Computed values

a-GaZnO (Ga:Zn = 1:5), Zn atom (bonded to 4 O at 1.90 to 2.20 Å), defect-free, quenched sample 7 by HSE06 on r2SCAN geometries (remark: such values missed their lab check; a learned potential made the glass) => ⁶⁷Zn NQCC (C_Q) -34.7 MHz